First-principles data

Compound, System, Theory, Remark, Minimum harmonic wavenumber among the band's modes [cm-1], Harmonic wave number of the uppermost mode in the band [cm-1]
a-InGaZnO₄ with 6.9 surface OH sites per nm², "band of the Ga-O stretch of OH bonded to Ga (2 modes per cell) at the reacting site after the step O-GaMe2* + H2O → O-GaMe(OH)* + CH4 (earlier: GaMe3 binds at O-H and loses Me as CH4), 1.2 nm² cell", r²SCAN+rVV10, "such values missed their lab check in r2SCAN+rVV10; one small patch, and a learned potential made the glass; the product may have lower forms", 621, 632